First-principles data

GaNi₂Y₂ (No. 71), interstitial H (Hᵢ) by r2SCAN → Eb of one added H atom 0.44 eV, relaxation volume of one H interstitial 2.7 Å³, ΔM_tot of the cell on adding one H atom 0.00 Bohr magnetons
Al₆ZrSc (No. 225), interstitial H (Hᵢ) by r2SCAN → Eb of one added H atom -0.69 eV, relaxation volume of one H interstitial 2.5 Å³, ΔM_tot of the cell on adding one H atom 0.00 Bohr magnetons
Dy5Pd2Pb (I4/mcm), interstitial H by r2SCAN (remark: 4f moments left out) → Eb of one added H atom 1.23 eV, relaxation volume of one H interstitial 0.1 Å³, ΔM_tot of the cell on adding one H atom 0.00 Bohr magnetons
layered alpha-lithium aluminum oxide, interstitial H (Hᵢ) by r2SCAN → Eb of one added H atom -3.62 eV, relaxation volume of one H interstitial 7.2 Å³, ΔM_tot of the cell on adding one H atom 1 Bohr magnetons
C54-titanium disilicide, interstitial H (Hᵢ) by r2SCAN → Eb of one added H atom -0.56 eV, relaxation volume of one H interstitial 2.2 Å³, ΔM_tot of the cell on adding one H atom 0.00 Bohr magnetons
Cu₂ScGeSi (No. 129), interstitial H (Hᵢ) by r2SCAN → Eb of one added H atom -0.94 eV, relaxation volume of one H interstitial 2.6 Å³, ΔM_tot of the cell on adding one H atom 0.00 Bohr magnetons
GdMg2 (P63/mmc), interstitial H by r2SCAN → Eb of one added H atom 0.54 eV, relaxation volume of one H interstitial 1.1 Å³, ΔM_tot of the cell on adding one H atom -0.68 Bohr magnetons
ZrMgSc₂As₄ (No. 160), interstitial H (Hᵢ) by r2SCAN → Eb of one added H atom -0.49 eV, relaxation volume of one H interstitial 2.0 Å³, ΔM_tot of the cell on adding one H atom 0.00 Bohr magnetons